{"formula": "amorphous InGaZnO4 of low density (4.75 g/cm³)", "case": "In atom (neighbours O at 2.00, 2.06, 2.09 and 2.13 Å; nearest metal In at 3.26 Å; 2.4 Å from the defect) at an O vacancy (charge +2; the missing O was bonded to 3 In and 1 Ga; nearest metals In at 2.4 Å, In at 2.6 Å, Ga at 2.7 Å, In at 3.0 Å and Zn at 3.6 Å)", "xc": "DFT-r2SCAN", "remark": "such values missed their lab check, which had only other elements; a learned potential made the glass; the structure isn't a minimum in HSE06; includes a lasting rearrangement of the glass", "quadrupole coupling C_Q of ¹¹⁵In [MHz]": -273, "field-gradient asymmetry η": 0.56}